Simulation summary

Within r²SCAN ΔSCF on r²SCAN+rVV10 geometries, a surface Zn atom (bonded to 3 O, and to Cl of the adsorbate; 1.3 Å below the adsorbate-free surface's top heavy atom) beside reacted SiH2Cl2 (split into ClH2Si (on O) and Cl (on Zn)) on hydroxylated (0001) slab of wurtzite ZnO (bridging OH: 5.6 nm⁻²) (at a coverage of 0.92/nm²) (remark: its lab check passed, but had no case like this; the slab has an unscreened polarization field; the slab's own field lowers the top's lines by roughly 0.2 eV against the substrate's; its calibration, in a metal, may not carry over; other products may be lower) is found to have a Zn 2p3/2 binding energy (referenced to the vacuum level of the adsorbate-free surface, calibrated to one measured line) of 1024.40 eV.